gaseous bromine (Br2), Br atom (bonded to Br; one of 2 alike), gas phase, single molecule by r2SCAN ΔSCF on r2SCAN+rVV10 geometries → core-level Br 3d5/2 binding energy (from the vacuum level, calibrated to one measured line) 77.47 eV, core-level Br 3d5/2 binding-energy shift (relative to Br bonded to H in gaseous HBr) 0.11 eV, initial-state part of the Br 3d5/2 shift (relative to Br bonded to H in gaseous HBr) 0.83 eV, final-state (screening) part of the Br 3d5/2 shift (relative to Br bonded to H in gaseous HBr) -0.72 eV
baddeleyite (ZrO2), Co_Zr, total spin moment of 4 μB in the +1 charge state and 5 μB in the 0 charge state by DD-r2SCAN (remark: the same atoms are lower as another defect; the spin is unsure; such values missed their lab check) → effective phonon energy (charge +1, along the +1/0 configuration coordinate) 38 meV, relaxation energy (charge 0, from the geometry of charge +1) 1.10 eV, Huang Rhys factor (charge 0, from the geometry of charge +1) 23, effective phonon energy (charge 0, along the +1/0 configuration coordinate) 42 meV, emission width at 0 K (electron capture at charge +1) 0.60 eV
Ga dangling bond (backed by three N) with added OH near the interface of SiO2 on the polar faces of GaN, 0.7 Å inside GaN from interface 1, SiO2/GaN on the (0001) Ga face by HSE06 hybrid DFT (remark: one site in one model; the passivant also bonds to other atoms) → net spin moment (charge state 0) 0.00 μB
Br atom elimination from CFBr upon gas-phase electron capture to leave the CF⁻ anion by ωB97M-V//ωB97X-D3(BJ) (remark: not checked against measurements) → thermochemical threshold energy at 0 K 2.20 eV